Compound; Symmetry; expt.; Theory; Theoretical density [g/cm³]; Formation energy ΔEcp relative to the most competing phases [meV atom⁻¹]; Cohesive energy Ec [eV/atom]
K2PtCl6-type Rb2ZrI6; -; -; r2SCAN+rVV10; 4.48; 9; 3.21
rhombohedral LaOF; R-3m; LaOF (phase not stated): density = 6.02 g/cm³; r2SCAN+rVV10; 6.10; -54; 6.86